## tetragonal Na4UO5 (I4/m, #87)
DFT-r2SCAN results
rms thermal displacement of Na atoms parallel to c at 298 K: 0.092 angstrom
root mean square atomic displacement (Na, ⊥ c, 298 K): 0.119 angstrom
rms thermal displacement of U atoms parallel to c at 298 K: 0.059 angstrom
root mean square atomic displacement (U, ⊥ c, 298 K): 0.072 angstrom
rms thermal displacement of O atoms parallel to c at 298 K: 0.087 angstrom
root mean square atomic displacement (O, ⊥ c, 298 K): 0.092 angstrom

## α-PbF2, conduction electrons
HSE06 + spin-orbit coupling results
Seebeck coefficient at 300 K and a carrier concentration of 1e+18 cm⁻³: -522 μV K⁻¹
Seebeck coefficient at 300 K and a carrier concentration of 1e+19 cm⁻³: -328 μV K⁻¹
Seebeck coefficient at 300 K and a carrier concentration of 1e+20 cm⁻³: -170 μV K⁻¹
Seebeck coefficient at 300 K and a carrier concentration of 1e+21 cm⁻³: -85 μV K⁻¹

## orthorhombic Sr4N2S (Cmcm, #63)
r2SCAN + spin-orbit coupling results
remark: The undoped crystal's own electrons and holes change the coefficient by 10 μV/K or more up to 10¹⁹ per cm³ at 900 K, and the second set's often at heavier doping and lower temperature too. Those values, of which some even have their sign reversed, hang on the gap, and on giving electrons and holes the same relaxation time. r2SCAN usually makes a gap too narrow. HSE06 gives these bands a gap of 1.32 eV
intrinsic conductivity normalised by the relaxation time τ at 600 K: 0.0012 ×10¹⁸ per Ω m s
intrinsic conductivity normalised by the relaxation time τ at 900 K: 0.037 ×10¹⁸ per Ω m s

## orthorhombic CsBF4 (Pnma, #62), conduction electrons
HSE06 + spin-orbit coupling results
Seebeck coefficient at 900 K and a carrier concentration of 1e+18 cm⁻³: -559 μV K⁻¹
Seebeck coefficient at 900 K and a carrier concentration of 1e+19 cm⁻³: -362 μV K⁻¹
Seebeck coefficient at 900 K and a carrier concentration of 1e+20 cm⁻³: -176 μV K⁻¹